First-principles data

monoclinic Ba2MgPt2Sn3 (No. 8)
functional: r²SCAN
second-order elastic constant C44: 47.7 GPa
second-order elastic constant C55: 22.8 GPa
second-order elastic constant C66: 20.9 GPa
second-order elastic constant C15: -1.5 GPa
second-order elastic constant C25: 4.4 GPa
second-order elastic constant C35: -0.8 GPa

monoclinic Y6BiSb3As2 (No. 12)
functional: r2SCAN+rVV10
second-order elastic constant C44: 71.2 GPa
second-order elastic constant C55: 37.7 GPa
second-order elastic constant C66: 34.2 GPa
second-order elastic constant C15: 17.1 GPa
second-order elastic constant C25: -9.1 GPa
second-order elastic constant C35: -7.9 GPa

orthorhombic Sr2CuNiN2 (No. 47)
functional: r²SCAN
second-order elastic constant C44: 41.9 GPa
second-order elastic constant C55: 34.7 GPa
second-order elastic constant C66: 27.1 GPa

orthorhombic MoNi6Sb (No. 25)
functional: r²SCAN
second-order elastic constant C11: 364 GPa
second-order elastic constant C12: 133 GPa
second-order elastic constant C13: 154 GPa
second-order elastic constant C22: 356 GPa
second-order elastic constant C23: 166 GPa
second-order elastic constant C33: 345 GPa

Sc6GeSb2Se3 (C2/m)
functional: r²SCAN
second-order elastic constant C44: 69.2 GPa
second-order elastic constant C55: 41.6 GPa
second-order elastic constant C66: 41.6 GPa
second-order elastic constant C15: 9.0 GPa
second-order elastic constant C25: -6.6 GPa
second-order elastic constant C35: -6.1 GPa

orthorhombic NiPNO5 (No. 31)
functional: r2SCAN+U+rVV10
remark: elastically unstable
second-order elastic constant C11: 188 GPa
second-order elastic constant C12: 15.6 GPa
second-order elastic constant C13: 9.0 GPa
second-order elastic constant C22: 26.5 GPa
second-order elastic constant C23: 12.5 GPa
second-order elastic constant C33: 49.7 GPa

orthorhombic divanadium phosphide (No. 62)
functional: r²SCAN
second-order elastic constant C44: 138 GPa
second-order elastic constant C55: 104 GPa
second-order elastic constant C66: 142 GPa

monoclinic Ca2PdGe2 (No. 12)
functional: r²SCAN
second-order elastic constant C46: 7.2 GPa